DFT results

According to r²SCAN+U, Sr₃GaWO₇ (space group I4mm) has a shear modulus of 70 GPa and a Young's modulus of 179 GPa. According to r²SCAN, Ga₄V₂O₉ (space group C2/m) has a bulk modulus of 180 GPa.